DFT results

We ran r2SCAN on Ca8PbSn3O16 (P2/m) and found that its computed band gap Eg is 2.8 eV.
When HoGa2 (P6/mmm) is calculated with HSE06 (remark: 4f levels left out), the computed band gap Eg is 0.0 eV.
When Mo4As3S8 (P-3) is calculated with HSE06, the computed band gap Eg is 1.1 eV.
When BaSi4O9 (Ama2) is calculated with HSE06, the computed band gap Eg is 6.7 eV.